Simulation summary

Calculations on Ir3Cr (Pm-3m, No. 221) with SCAN (remark: doubtful: it includes the strain energy of another functional's geometry) yield an E_f of -0.30 eV/atom.
With PET-OMAD-S (machine-learned potential), we obtain for ZnHf2N (R-3m, No. 166) an E_f of -1.07 eV/atom.
Calculations on NbVCr4 (F-43m) (1 + 1 superlattice) with revTPSS yield an E_f of 0.04 eV/atom.
Calculations on NbCd3 (Pm-3m) with optPBE-vdW yield an E_f of 0.15 eV/atom.
As measured, Y2O3 (Ia-3) has a formation enthalpy of -1905.3 kJ/mol, or -3.9494 eV/atom (298 K). With HSE06, we obtain for A-type Y2O3 (P-3m1) an E_f of -3.73 eV/atom.
With PBEsol, we obtain for InBiTeSe (P3m1) (3 + 3 superlattice) an E_f of -0.30 eV/atom.
Calculations on GaPdLaN (P4/nmm, No. 129) with WC (remark: doubtful: it includes the strain energy of another functional's geometry) yield an E_f of -0.98 eV/atom.
With WC, we obtain for MoNbAs2 (Imm2, No. 44) (periodic 1/1 multilayer) (remark: doubtful: it includes the strain energy of another functional's geometry) an E_f of -0.47 eV/atom.
Calculations on ordered Zr0.5Ti0.5Nb2Cd (Pmmm, No. 47) (periodic 2/2 multilayer) with SevenNet-l3i5 (machine-learned potential) yield an E_f of 0.07 eV/atom.
With MS2, we obtain for PbCaBa (Pnma, No. 62) (remark: doubtful: it includes the strain energy of another functional's geometry) an E_f of -0.61 eV/atom.
Calculations on Ir3Nb (P6_3/mmc, No. 194) with PBEsol yield an E_f of -0.64 eV/atom.
Calculations on CuCaBaLiO4 (Pmmm, No. 47) (periodic 1/1 multilayer) with PBEsol yield an E_f of -1.98 eV/atom.